DFT results

Compound; Space group; Method; Remark; Alloy formation enthalpy from the Cm parent compounds In4GaAlAs6 and In4GaAlP6 [meV atom⁻¹]
In4GaAlAs5P; Cm; GGA-PBEsol; doubtful: it includes the strain energy of another functional's geometry; 3.774